Al2S4Zn (space group #82) was studied in hybrid DFT (HSE06), where its ΔHf equals -1.16 eV/atom.
HgCd4Te5 (space group R3m) was studied in r2SCAN+rVV10, where its average volume per atom equals 34.6 Å³/atom.
Within r2SCAN, harmonic, Li5Sr2Mg2O2F9 (space group P21/m) is found to have a maximum phonon frequency (r2SCAN) of 730 1/cm, a DFT (r2SCAN) frequency of the lowest-lying period-doubling lattice mode (imaginary taken as negative) of 12 1/cm, a first phonon band gap edge ratio from r2SCAN (upper/lower, 1 when there is no gap) of 1 and a volumetric heat capacity at 298 K in the harmonic approximation (r2SCAN) of 3.1 MJ/(m³·K).
CuScTe2 (space group #156) was studied in hybrid DFT (HSE06), where its average volume per atom equals 26.2 Å³/atom.